DFT results

Formula	Symmetry	System	Theory	Remark	Density of states within about 0.4 eV of the Fermi level [states/eV per atom]
Sn2Si4C5Ge	P3m1	+3% biaxial strain in the (0001) plane	optB88-vdW	-	0.080
S₂Se₂TaW	Pm	-	PBE+D3(BJ)	-	0.423
ordered Ta₀.₂₅Nb₀.₇₅Co₂	P3m1	spin polarization neglected	LDA	-	1.476
ordered Ta₀.₅Nb₀.₅W	C2/m	ordered, space group C2/m, 67% unlike pairs	PBE	-	0.663
Al₂GePt₉	P3̄m1	in the unit cell of Ni₉Al₂Ge	vdW-DF2	-	0.295
NbSTe	P6̄m2	ordered, space group P6̄m2, 30% unlike pairs	LDA	doubtful	0.842
TiTaWCo9	P3m1	-	r2SCAN	-	0.830
Nb₂O₈TaTi	Pm	-	r2SCAN	-	0.483